Simulation summary

r2SCAN gives MgPt2O4 [I41] a heat of formation of -1.24 eV per atom.

r²SCAN+rVV10 predicts that AgFeBr4 [I-4] has an average volume per atom of 30.4 Å³ per atom.